Computed values

r²SCAN run on ordered Sc0.5Al0.5N in #156, carbon-on-nitrogen substitution (C_N) (site 2 of 6), on 1 of 18 sublattice sites finished: substitution energy E_sub = 5.09 eV
GGA-PBE run on zinc-blende HgSe in F-43m finished: bulk modulus B_0 = 43 GPa [experiment: bulk modulus 53.8 GPa]
HSE run on ZnCoBr4, two-dimensional crystal finished: electron affinity = 4.42 eV
GGA-PBE run on HfPt2S6 in #12, two-dimensional crystal, 1L finished: computed smallest direct gap = 1.444 eV